Simulation summary

With DFT-PBEsol, we obtain for O diffusion along the Σ11 (332)[1-10] symmetric tilt grain boundary in bcc Mo (remark: the same calculation in r2SCAN missed its lab check) an O interstitial migration barrier along [1-10] of 2.03 eV and an O interstitial migration barrier along [11-3] of 1.30 eV.

With RPBE, we obtain for intergranular diffusion of oxygen along the Σ3(111)[1-10] symmetrical tilt boundary of bcc tungsten (remark: the same calculation in r2SCAN missed its lab check) an O interstitial migration barrier along [1-10] of 1.31 eV and an O interstitial migration barrier along [11-2] of 1.31 eV.